Calculated properties

LuLaSe₃ [#62]
functional: PET-OMat-S+D3(BJ) (machine-learned potential)
enthalpy of formation: -1.97 eV per atom